Simulation summary

| compound | symmetry | system | functional | remark | result | measured |
|---|---|---|---|---|---|---|
| Zn$_{8}$S$_{6}$TeSe | Pm | - | PET-OMAD-S (machine-learned potential) | - | volume per atom 21 Å³ per atom | - |
| Ag$_{2}$MnSiS$_{4}$ | I$\bar{4}$2m | spins parallel | vdW-DF2 | - | calculated electronic band gap 0.7 eV | - |
| HfZrV$_{2}$Se$_{8}$ | P2/m | at 4 GPa | rev-vdW-DF2 | - | cell length a 6.078 Å; b 3.515 Å; lattice constant c 11.51 Å; mass per unit volume 6.772 g/cm^3; average nearest-neighbor distance 2.566 Å; minimum distance from Hf to its nearest neighbors 2.626 Å | - |
| Ti3Pb | Pm-3m | - | DFT-PBEsol | - | volume per atom 18 Å³ per atom | - |
| krypton (Kr) | P6$_{3}$/mmc | - | DFT (LDA) | - | hole effective mass m$_{h}$* harmonically averaged over directions 1.493 mₑ | - |
| Zr$_{2}$IrRh$_{3}$ | R$\bar{3}$m | - | DFT-r2SCAN | - | mass per unit volume 11.46 g/cm^3; average nearest-neighbor distance 2.737 Å; cell length a 5.169 Å; lattice constant c 12.84 Å; mean distance between the rhodium site and the 6 closest atoms 2.592 Å | - |
| Cs$_{2}$HfBr$_{5}$I | I4mm | -1% biaxial strain in the (110) plane | DFT-HSE06 | - | cell length a 7.984 Å; lattice constant c 11.18 Å; mass per unit volume 4.527 g/cm^3; average nearest-neighbor distance 2.931 Å; minimum distance from Cs to its nearest neighbors 3.956 Å; maximum distance from Cs to its first-shell neighbors 4.004 Å | - |
| Pd$_{4}$Cd$_{5}$ | C2/m | - | PET-MAD-S 1.6 (machine-learned potential) | - | G$_{H}$ 33.73 GPa; VRH Young's modulus 91.56 GPa; Poisson's ratio ν$_{H}$ in the Hill approximation 0.357; polycrystalline longitudinal elastic wave velocity v$_{l}$ 3.801 km s⁻¹; isotropic aggregate V$_{S}$ 1.792 km s⁻¹; elastic Debye temperature θ$_{D}$ 231.9 K | - |
| ScBiO4 | Cmmm | +1% biaxial strain in the (010) plane | vdW-DF3-opt1 | - | volume per atom 13 Å³ per atom | - |
| Rh$_{4}$LiGaGe$_{2}$ | P4/mmm | - | vdW-DF3-opt2 | - | density of states N(E) averaged over approximately E$_{F}$ ± 0.2 eV 0.417 states/eV per atom | - |
| Ga$_{3}$AlN$_{2}$Sb$_{2}$ | Pm | - | DFT-PBEsol | - | ΔE$_{f}$ -0.2 eV per atom | - |
| Cd$_{5}$OTe$_{4}$ | I$\bar{4}$m2 | - | DFT-r2SCAN | - | hole effective mass m$_{h}$* harmonically averaged over directions 0.767 mₑ; G$_{H}$ 13.20 GPa; VRH Young's modulus 36.30 GPa; single-crystal elastic constant C11 75.86 GPa; single-crystal elastic constant C12 37.05 GPa | - |
| TiV$_{3}$Co$_{8}$ | P$\bar{4}$m2 | - | PET-OMat-S (machine-learned potential) | - | ΔE$_{f}$ -0.1 eV per atom | - |
| Ge$_{2}$SnTiO$_{6}$ | Fm$\bar{3}$m | - | DFT-PBEsol | without LO-TO splitting | ω$_{max}$(Γ) 879 cm⁻¹ | - |
| W$_{2}$Ru$_{7}$Pt | P3m1 | - | SevenNet-0 (machine-learned potential) | - | bulk elastic modulus 292 GPa | - |
| HfZrV$_{2}$S$_{4}$Se$_{4}$ | C2/m | - | r2SCAN+rVV10 | - | magnetic moment 0.2 Bohr magnetons per atom | - |
| palladium diselenide (PdSe$_{2}$) | Pnnm | - | r2SCAN+D3(BJ) | - | cell length a 5.084 Å; b 6.141 Å; lattice constant c 3.929 Å; mass per unit volume 7.158 g/cm^3; average nearest-neighbor distance 2.447 Å; smallest separation between any palladium atom and another atom 2.559 Å | PdSe2 (distorted pyrite-type orthorhombic, Pbca): density 6.77 g/cm³ |
| CdPt$_{2}$Al | P4/mmm | - | SevenNet-l3i5 (machine-learned potential) | - | G$_{H}$ 32.21 GPa; VRH Young's modulus 90.97 GPa; single-crystal elastic constant C11 220.6 GPa; single-crystal elastic constant C12 137.6 GPa; single-crystal elastic constant C13 151.4 GPa; single-crystal elastic constant C33 237.2 GPa | - |
| D022 NbAl3 | I4/mmm | -2% biaxial strain in the (110) plane | DFT-r2SCAN | - | calculated electronic band gap 0.0 eV | unstrained NbAl3 (phase not stated): band gap 0 eV (metallic, no gap) |
| CuAs2O6 | P-1 | - | LMBJ | - | maximum spin magnetic moment on a single atom 0.811 μ_B | - |
| CoIr$_{3}$ | I4/mmm | on the lattice of CoPt3 | HISS | - | calculated electronic band gap 0.0 eV | - |
| ZnAl$_{2}$SnN$_{4}$ | I$\bar{4}$2m | - | PET-MAD-S 1.6 (machine-learned potential) | - | single-crystal elastic constant C44 146.6 GPa; Poisson's ratio ν$_{H}$ in the Hill approximation 0.262; polycrystalline longitudinal elastic wave velocity v$_{l}$ 7.755 km s⁻¹; isotropic aggregate V$_{S}$ 4.403 km s⁻¹; elastic Debye temperature θ$_{D}$ 639.4 K | - |
| PdCuSn$_{6}$ | R$\bar{3}$ | - | DFT-PBEsol | - | ΔE$_{f}$ -0.1 eV per atom | - |
| Si$_{7}$C | Pm | +2% biaxial strain in the (100) plane | DFT-r2SCAN | - | density of states N(E) averaged over approximately E$_{F}$ ± 0.2 eV 0.049 states/eV per atom; elastic strain energy 11.00 meV per atom; avg. in-plane stress (+ = tension) 4.930 GPa | - |